DFT results

* cubic CaOSr3 (Pm-3m, No. 221): r2SCAN meta-GGA mean density of states in a window of roughly ±0.2 eV centred on EF 0.508 states/eV per atom, Hill shear modulus 11.84 GPa, E_VRH 31.00 GPa, C11 30.88 GPa, C12 25.19 GPa, C44 27.30 GPa
* tetragonal AgHfZr (P4/nmm, No. 129): WC mean density of states in a window of roughly ±0.2 eV centred on EF 0.610 states/eV per atom
* orthorhombic Ca2Co2CuO5 (Amm2, No. 38), -1% biaxial strain in the (001) plane: DFT (PBEsol) (remark: doubtful) mean density of states in a window of roughly ±0.2 eV centred on EF 0.694 states/eV per atom, spin polarization P close to the Fermi level -56.82 %, ΔE vs. the undeformed cell 1.311 meV/atom, mean biaxial stress (tension positive) -1.952 GPa
* tetragonal GeNb7 (I4/mmm, No. 139): SOGGA mean density of states in a window of roughly ±0.2 eV centred on EF 1.149 states/eV per atom
* Ir7Ni2 (P-31m): r²SCAN+rVV10 mean density of states in a window of roughly ±0.2 eV centred on EF 1.155 states/eV per atom
* rhombohedral BeCu4S5 (R3m, No. 160), +0.5% biaxial strain in the (11-20) plane: r2SCAN meta-GGA mean density of states in a window of roughly ±0.2 eV centred on EF 0.637 states/eV per atom, ΔE vs. the undeformed cell 0.286 meV/atom, mean biaxial stress (tension positive) 0.699 GPa
* Ti2CN (C2/m), +3% uniaxial strain along [100], other dimensions held: DFT (PBEsol) mean density of states in a window of roughly ±0.2 eV centred on EF 0.330 states/eV per atom, ΔE vs. the undeformed cell 13.27 meV/atom, uniaxial stress σ (positive in tension) 15.39 GPa
* tetragonal La3Ni2Pd (P4/mmm, No. 123): LDA (VWN) mean density of states in a window of roughly ±0.2 eV centred on EF 0.923 states/eV per atom
* orthorhombic Nb3W (Immm, No. 71): WC mean density of states in a window of roughly ±0.2 eV centred on EF 1.046 states/eV per atom, average Fermi velocity 4.717 10⁵ m/s
* tetragonal Cr5Ga2Ti (P-4m2, No. 115), +1.5% uniaxial strain along [100]: r2SCAN meta-GGA mean density of states in a window of roughly ±0.2 eV centred on EF 0.683 states/eV per atom, ΔE vs. the undeformed cell 2.273 meV/atom, uniaxial stress σ (positive in tension) 4.327 GPa
* trigonal Hg2PbS3 (P-3m1, No. 164): MN15-L mean density of states in a window of roughly ±0.2 eV centred on EF 0.085 states/eV per atom
* tetragonal ClLa2O4Sm (P4/mmm, No. 123): HSE12s mean density of states in a window of roughly ±0.2 eV centred on EF 0.527 states/eV per atom, spin polarization P close to the Fermi level 100 %, maximum local spin moment 4.978 Bohr magnetons
* Cr2Cu5Ni (I4/mmm): r2SCAN meta-GGA mean density of states in a window of roughly ±0.2 eV centred on EF 0.404 states/eV per atom, spin polarization P close to the Fermi level 43.20 %, maximum local spin moment 3.494 Bohr magnetons
* tetragonal Cu3IrMg4 (P4/mmm, No. 123): DFT (PBEsol) mean density of states in a window of roughly ±0.2 eV centred on EF 0.397 states/eV per atom
* TiS (P63/mmc), at 3 GPa: HSE06 hybrid DFT (remark: doubtful: the average over energy may be far from the value at the Fermi level itself, and can even change the other way) mean density of states in a window of roughly ±0.2 eV centred on EF 0.337 states/eV per atom
* Nb5MoCo4 (P4/mmm), -1.5% biaxial strain in the (001) plane: WC mean density of states in a window of roughly ±0.2 eV centred on EF 1.207 states/eV per atom
* tetragonal CoCuTi2 (P4/mmm, No. 123): v2-sregTM mean density of states in a window of roughly ±0.2 eV centred on EF 0.967 states/eV per atom, average Fermi velocity 2.603 10⁵ m/s, spin polarization P close to the Fermi level 16.71 %, maximum local spin moment 1.220 Bohr magnetons
* trigonal Al3Cr2Mn4 (P-3m1, No. 164): DFT (PBEsol) mean density of states in a window of roughly ±0.2 eV centred on EF 0.610 states/eV per atom
* tetragonal Al2CoIr2MoTi2 (P-4m2, No. 115): PBEsol+SOC mean density of states in a window of roughly ±0.2 eV centred on EF 0.746 states/eV per atom, maximum local spin moment 0.478 Bohr magnetons, max. abs. orbital moment on a single atom 0.002 Bohr magnetons
* hexagonal HHoS (P-6m2, No. 187): r2SCAN meta-GGA mean density of states in a window of roughly ±0.2 eV centred on EF 1.733 states/eV per atom, average Fermi velocity 0.410 10⁵ m/s, spin polarization P close to the Fermi level -97.66 %, maximum local spin moment 3.849 Bohr magnetons
* rhombohedral ordered Sn0.5Si0.125Ge0.375 (R3m, No. 160), +1.5% uniaxial strain along [0001], other dimensions held: r2SCAN meta-GGA mean density of states in a window of roughly ±0.2 eV centred on EF 0.105 states/eV per atom, ΔE vs. the undeformed cell 2.041 meV/atom, uniaxial stress σ (positive in tension) 1.638 GPa
* monoclinic AgBiZn (C2/m, No. 12), +2.4% biaxial strain in the (010) plane, other dimensions held: HSE06 hybrid DFT mean density of states in a window of roughly ±0.2 eV centred on EF 0.208 states/eV per atom, ΔE vs. the undeformed cell 7.259 meV/atom, mean biaxial stress (tension positive) 1.991 GPa
* MgBiF6 (R-3m), at 8 GPa: OFR2 mean density of states in a window of roughly ±0.2 eV centred on EF 0.299 states/eV per atom
* tetragonal CGa2Nb6 (I4/mmm, No. 139): DFT-LDA mean density of states in a window of roughly ±0.2 eV centred on EF 0.646 states/eV per atom